Computed values

Within r²SCAN, CeRh2B2C (I4/mmm, no. 139) is found to have a volumetric mass density of 8.39 g/cm3, a signed distance to the hull of all other phases (positive above) of -44 meV per atom, a cohesive energy of 6.50 eV/atom and a DOS at the Fermi level of 0.34 per eV per atom. Within r²SCAN, ThGa3 (Pm-3m, no. 221) is found to have a volumetric mass density of 8.58 g/cm3, a signed distance to the hull of all other phases (positive above) of 94 meV per atom, a cohesive energy of 4.08 eV/atom and a DOS at the Fermi level of 0.50 per eV per atom. Os2AlSi (Fm-3m, no. 225) was studied in r²SCAN, where its volumetric mass density equals 13.99 g/cm3, its signed distance to the hull of all other phases (positive above) equals 21 meV per atom, its cohesive energy equals 6.56 eV/atom and its DOS at the Fermi level equals 0.44 per eV per atom. Within r²SCAN, La4Si3 (I4/mmm, no. 139) is found to have a volumetric mass density of 4.54 g/cm3, a signed distance to the hull of all other phases (positive above) of 257 meV per atom, a cohesive energy of 4.75 eV/atom and a DOS at the Fermi level of 0.86 per eV per atom. NaBeF3 (sodium trifluoroberyllate) (C2/c, no. 15) was studied in r2SCAN+rVV10, where its volumetric mass density equals 2.58 g/cm3 and its cohesive energy equals 4.84 eV/atom. ArAs2 (P63/mmc, no. 194) was studied in r2SCAN+D4, where its volumetric mass density equals 3.46 g/cm3 and its signed distance to the hull of all other phases (positive above) equals 24 meV per atom. Li3Zn2Si2 (P3m1) was studied in r2SCAN+rVV10, where its volumetric mass density equals 2.85 g/cm3, its signed distance to the hull of all other phases (positive above) equals 138 meV per atom, its cohesive energy equals 2.68 eV/atom and its DOS at the Fermi level equals 0.28 per eV per atom. Within r2SCAN+rVV10, Ba2OBr2 (Ibam, no. 72) is found to have a volumetric mass density of 4.83 g/cm3, a signed distance to the hull of all other phases (positive above) of -29 meV per atom and a cohesive energy of 4.80 eV/atom. Within r²SCAN, LuFeNiH6 (F-43m, no. 216) is found to have a volumetric mass density of 7.44 g/cm3 and a cohesive energy of 3.30 eV/atom. Hf2PtSi (Amm2) was studied in rev-vdW-DF2, where its volumetric mass density equals 13.27 g/cm3, its signed distance to the hull of all other phases (positive above) equals 76 meV per atom and its DOS at the Fermi level equals 0.78 per eV per atom. Within r²SCAN, NaMgCd3P3 (Cm) is found to have a volumetric mass density of 4.42 g/cm3, a signed distance to the hull of all other phases (positive above) of 37 meV per atom and a cohesive energy of 2.39 eV/atom. (HF)3(NF3) (P1, no. 1) was studied in r2SCAN+D4, where its volumetric mass density equals 1.78 g/cm3 and its signed distance to the hull of all other phases (positive above) equals 16 meV per atom. Within r²SCAN, LiPt2Cd (P4/mmm, no. 123) is found to have a volumetric mass density of 14.21 g/cm3, a cohesive energy of 3.93 eV/atom and a DOS at the Fermi level of 0.29 per eV per atom. Within r²SCAN, AlTiTaO6 (P312, no. 149) is found to have a volumetric mass density of 6.46 g/cm3, a signed distance to the hull of all other phases (positive above) of 52 meV per atom and a cohesive energy of 6.89 eV/atom. Within r²SCAN, cubic barium stannate (Pm-3m, no. 221) is found to have a volumetric mass density of 7.16 g/cm3, a signed distance to the hull of all other phases (positive above) of -36 meV per atom and a cohesive energy of 5.23 eV/atom. When it is measured, the density is 7.24 g/cm³. Within r2SCAN+rVV10, chalcopyrite magnesium silicon nitride is found to have a volumetric mass density of 3.17 g/cm3, a signed distance to the hull of all other phases (positive above) of 32 meV per atom and a cohesive energy of 5.45 eV/atom. As measured, MgSiN2 (Pna21) has a density of 3.12 g/cm³ (X-ray density, X-ray powder diffraction). Within r²SCAN, CdMo3S4 (P1, no. 1) is found to have a volumetric mass density of 5.82 g/cm3, a signed distance to the hull of all other phases (positive above) of -9 meV per atom and a cohesive energy of 4.48 eV/atom. Within r²SCAN, Sr3WO4F4 (I-42m, no. 121) is found to have a volumetric mass density of 5.10 g/cm3, a signed distance to the hull of all other phases (positive above) of 36 meV per atom and a cohesive energy of 5.88 eV/atom. RbTlZrCl6 (F-43m, no. 216) was studied in r²SCAN, where its volumetric mass density equals 3.79 g/cm3, its signed distance to the hull of all other phases (positive above) equals 3 meV per atom and its cohesive energy equals 3.84 eV/atom. RhSiS (P21/c, no. 14) was studied in r²SCAN, where its volumetric mass density equals 5.72 g/cm3 and its cohesive energy equals 5.09 eV/atom. Within r²SCAN, Ba2CuSi (P63/mmc, no. 194) is found to have a volumetric mass density of 4.08 g/cm3, a signed distance to the hull of all other phases (positive above) of 17 meV per atom, a cohesive energy of 3.48 eV/atom and a DOS at the Fermi level of 0.62 per eV per atom. Within r2SCAN+rVV10, MoO3 (molybdenum trioxide) (Ima2, no. 46) is found to have a volumetric mass density of 4.46 g/cm3, a signed distance to the hull of all other phases (positive above) of 22 meV per atom and a cohesive energy of 5.71 eV/atom. Measurements on MoO3 (molybdite, Pnma) find a density of 4.72 g/cm³ (calculated from X-ray cell). Measurements on MoO3 (orthorhombic, Pnma) find a cohesive energy of 5.535 eV per atom (atomization energy at 0 K). Within r2SCAN+rVV10, Rb6OSe2 (P-3, no. 147) is found to have a volumetric mass density of 3.93 g/cm3, a signed distance to the hull of all other phases (positive above) of -17 meV per atom and a cohesive energy of 2.70 eV/atom. Within r²SCAN, RaRu2B2 (I4/mmm) is found to have a volumetric mass density of 7.96 g/cm3, a signed distance to the hull of all other phases (positive above) of -2 meV per atom, a cohesive energy of 5.57 eV/atom and a DOS at the Fermi level of 0.46 per eV per atom. Within r²SCAN, LiTlMoO4 (R3, no. 146) is found to have a volumetric mass density of 4.84 g/cm3, a signed distance to the hull of all other phases (positive above) of 3 meV per atom and a cohesive energy of 4.95 eV/atom. Zr2B2S (P63/mmc, no. 194) was studied in r2SCAN+rVV10, where its volumetric mass density equals 5.96 g/cm3, its signed distance to the hull of all other phases (positive above) equals 100 meV per atom, its cohesive energy equals 6.84 eV/atom and its DOS at the Fermi level equals 0.25 per eV per atom. Within r²SCAN, Pd5TlSe (P4/mmm, no. 123) is found to have a volumetric mass density of 11.47 g/cm3, a signed distance to the hull of all other phases (positive above) of 3 meV per atom, a cohesive energy of 3.85 eV/atom and a DOS at the Fermi level of 0.45 per eV per atom. Rb2NbO2N (Cmce, no. 64) was studied in r2SCAN+rVV10, where its volumetric mass density equals 4.14 g/cm3, its signed distance to the hull of all other phases (positive above) equals -14 meV per atom and its cohesive energy equals 5.11 eV/atom. ZrCu3Hg5 (I4mm, no. 107) was studied in r2SCAN+rVV10, where its volumetric mass density equals 13.48 g/cm3, its cohesive energy equals 2.42 eV/atom and its DOS at the Fermi level equals 0.351 per eV per atom. Li7Zn5Ge3 (Fmm2, no. 42) was studied in r²SCAN, where its volumetric mass density equals 4.44 g/cm3, its signed distance to the hull of all other phases (positive above) equals 40 meV per atom, its cohesive energy equals 2.31 eV/atom and its DOS at the Fermi level equals 0.21 per eV per atom. TlSbS2 (P-1) was studied in r²SCAN, where its volumetric mass density equals 5.51 g/cm3, its signed distance to the hull of all other phases (positive above) equals 35 meV per atom and its cohesive energy equals 3.02 eV/atom. When TlSbS2 (weissbergite, P-1) is measured, the density is 6.1 g/cm³ (X-ray). Within r2SCAN+rVV10, Mg3Ga4Se4S5 (P-3m1) is found to have a volumetric mass density of 3.95 g/cm3, a signed distance to the hull of all other phases (positive above) of -17 meV per atom and a cohesive energy of 3.85 eV/atom.